With r2SCAN on r2SCAN+rVV10 geometries, we obtain for reacted SiCl4 (split into Cl3Si (on As) and Cl (on Ga)) on clean GaAs(110) (at a coverage of 0.74/nm²) (remark: other products may be lower) an adsorbate-induced vacuum level shift relative to the adsorbate-free surface of 0.19 eV.